Computed values

Calculations on the gas-phase insertion ScCl3 + GeH2 → Sc(GeH2Cl)Cl2 with ωB97X-D3(BJ) (remark: the bond is only partly broken in the product) yield a Sc–Cl distance in the product (broken bond) of 2.43 Å, a MBO of the broken Sc–Cl bond in the product of 0.64, a Sc–Ge internuclear separation for the product's new bond of 2.66 Å, a Sc-Ge Mayer BO (bond formed, product) of 0.72, a Ge–Cl internuclear separation for the product's new bond of 2.41 Å and a Ge-Cl Mayer BO (bond formed, product) of 0.53.